Computed values

PBEsol run on rhombohedral Zn3Cd2S4Se (space group R3m), (0001) biaxial strain, ε = -1.2% finished: hole eff. mass (directional harmonic avg.) = 0.334 m_0, E_strained − E_unstrained = 2.627 meV per atom, average of the two in-plane principal stresses (tension taken as positive) = -1.425 GPa
PBEsol run on rock-salt cesium hydride (space group Fm-3m) finished: static relative permittivity = 9.7
PBEsol run on beta-MoSi2 (space group P6222), +2.4% biaxial strain in the (0001) plane finished: E_strained − E_unstrained = 19.00 meV per atom, average of the two in-plane principal stresses (tension taken as positive) = 9.198 GPa
r2SCAN run on InGa3PSb3 (space group R3m), on the lattice of InGa3AsSb3 (remark: doubtful) finished: DOS near E_F (about ±0.2 eV) = 0.015 states/eV per atom
PBEsol run on tetragonal Mg14LiSbO16 (space group P4/mmm) finished: ρ_calc = 3.844 g/cm^3, average distance from each atom to its closest neighbor = 2.059 Å, a = 8.552 Å, lattice parameter c = 4.282 Å, average nearest-neighbor distance at the 6-coordinate Sb site = 2.206 Å
PBE run on WO3 (space group Pm-3m), -2% uniaxial strain along [110] finished: E_strained − E_unstrained = 4.065 meV per atom, uniaxial tensile stress (negative in compression) = -4.547 GPa
optB88-vdW run on Hf2Ta2NbC5 (space group R-3m), +2% biaxial strain in the (0001) plane, other dimensions held finished: DOS near E_F (about ±0.2 eV) = 0.269 states/eV per atom
PBEsol run on ThO2 (space group Fm-3m), +2% biaxial strain in the (001) plane, other dimensions held finished: static relative permittivity = 23.1 [observed: unstrained ThO2 (Fm-3m): static permittivity 18.9 (298 K)]
MACE-MPA-0 (machine-learned potential) run on hexagonal manganese telluride (MnTe) (space group P6_3/mmc), ε_[11-20] = -2%, uniaxial (remark: not the ground state) finished: E_strained − E_unstrained = 1.382 meV per atom, uniaxial tensile stress (negative in compression) = -0.925 GPa
LAK run on WN (space group I4/mmm), +1.2% biaxial strain in the (001) plane finished: DOS near E_F (about ±0.2 eV) = 0.444 states/eV per atom
GW (G0W0@PBE) run on cuprite cuprous oxide, (001) biaxial strain, ε = +2.4% finished: computed E_g (direct) = 0.884 eV [observed: unstrained Cu2O (Pn-3m): band gap 2.2 eV (0 K)]
PBE+D3(BJ) run on trigonal Sn3HfS2Se6 (space group P3m1), (0001) biaxial strain, ε = +0.8% finished: E_strained − E_unstrained = 1.269 meV per atom, average of the two in-plane principal stresses (tension taken as positive) = 1.028 GPa
PBE run on Nb5S8, freestanding sheet, biaxial in-plane strain ε = +3.2% finished: work function = 5.95 eV
PBEsol run on monoclinic Bi4Cd4CaSr (space group P2/m), (001) biaxial strain, ε = +1.5% finished: a = 7.834 Å, b = 4.877 Å, lattice parameter c = 8.173 Å, ρ_calc = 7.516 g/cm^3, average distance from each atom to its closest neighbor = 3.026 Å, smallest first-neighbour distance of bismuth = 2.951 Å
RPBE run on anti-Ruddlesden-Popper Ca4Sb2O (space group I4/mmm) finished: ΔE_f = -1.66 eV atom⁻¹
revPBE run on Hf4C3N (space group R-3m), +1% biaxial strain in the (0001) plane finished: DOS near E_F (about ±0.2 eV) = 0.146 states/eV per atom